Calculated properties

With HSE, we obtain for MgPbSeS (I4$_{1}$md) a calculated E$_{g}$ (direct) of 1.699 eV and a harmonic mean of the directional hole effective masses of 0.231 mₑ.
With rVV10, we obtain for La$_{2}$SeF$_{2}$Cl$_{2}$ (R-3m) a volume per atom of 22.9 A^3/atom.
Calculations on K$_{4}$HClBr$_{2}$ (P2/m) (+2.25% biaxial strain in (001), no Poisson relaxation) with PBEsol+D3 yield a calculated E$_{g}$ (direct) of 3.902 eV.
Calculations on L10 MnPd ((001) plane strained biaxially by -0.5%) with GGA-PBEsol yield a density of states within about 0.4 eV of the Fermi energy of 0.568 states/eV per atom, a maximum zone-centre vibrational frequency of the computational cell of 224.8 cm⁻¹, a max. atomic spin moment m$_{s}$ of 3.685 μ_B, a strain energy per atom of 0.386 meV per atom and a ⟨σ$_{∥}$⟩ (tension positive) of -0.852 GPa. Experiment gives unstrained MnPd (CuAuI type, P4/mmm) an ordered moment of 4.4 μB (for Mn, 298 K, neutron diffraction).
Calculations on Zr$_{2}$VCrGe$_{2}$ (Immm) with LDA yield a density of states within about 0.4 eV of the Fermi energy of 0.637 states/eV per atom and a max. atomic spin moment m$_{s}$ of 0.000 μ_B.
Calculations on Au$_{2}$AgZn (P4/mmm) (under 6 GPa pressure) with r2SCAN+rVV10 yield a volume per atom of 15.6 A^3/atom.
With r2SCAN+D3(BJ), we obtain for ordered ZnSe$_{0.5}$Te$_{0.5}$ (P-4m2) (+0.5% uniaxial strain parallel to [001]) a volume per atom of 25.2 A^3/atom.
Calculations on SrAl2HfO6 (R3) with HISS (remark: without LO-TO splitting) yield a top zone-centre optical mode of 776 cm⁻¹.
With HISS, we obtain for Fe2CoPtNi2 (P4mm) (-1.6% biaxial strain in the (110) plane) (remark: doubtful: it relaxed to a cell whose proportions differ from the given one's by over 8%) a calculated energy band gap of 0.00 eV.
With HSE, we obtain for GaBPSb (I2$_{1}$2$_{1}$2$_{1}$) a lattice parameter along the a axis of 5.319 angstrom, a b-axis lattice constant of 5.410 angstrom, a c-axis length of 10.47 angstrom, a crystallographic density D$_{x}$ of 5.143 g/cc, an avg. NN distance r$_{NN}$ of 2.189 angstrom and a mean nearest-neighbour (NN) distance of phosphorus for a coordination number of 2 of 2.026 angstrom.
Calculations on Y$_{2}$Ag$_{2}$ZnHgGa$_{4}$ (C222) with PET-OMat-S (machine-learned potential) yield a volume per atom of 20.1 A^3/atom.
Calculations on MoO$_{2}$Cl$_{2}$ (Pmc2$_{1}$) with SCAN+rVV10 yield a volume per atom of 23.6 A^3/atom.
With LDA, we obtain for Nb4C3N (Cmmm) (on the lattice of Hf4C3N) a density of states within about 0.2 eV of the Fermi energy of 0.307 states/eV per atom.
Calculations on AgAuN$_{4}$Te$_{2}$ (P-1) (+1.5% strain along the [010] axis, no transverse cell relaxation) with rVV10 yield a calculated E$_{g}$ (direct) of 0.878 eV.
Calculations on Na$_{2}$YBiTe$_{4}$ (P2/m) ((100) plane strained biaxially by -1%) with WC yield a calculated E$_{g}$ (direct) of 1.450 eV.
With r²SCAN, we obtain for TlPbGaF$_{6}$ (P3) a lowest ω$_{opt}$(Γ) (< 0 if imaginary) of 57.96 cm⁻¹.